compound  space group  system  functional  me* [m0]
Ge3S4Sn  Pm, no. 6  in the unit cell of SnGe3Se4  DFT-PBE  0.34
Al6HfO12Sr  C2, no. 5  +1.5% (001) biaxial strain, out-of-plane dimension fixed  DFT-PBE  0.62
NaPBr4  Cmcm  on the lattice of NaBBr4  PBE+D3(BJ)  0.84
PtS2Se2Sn  Pm, no. 6  -  optB86b-vdW  0.69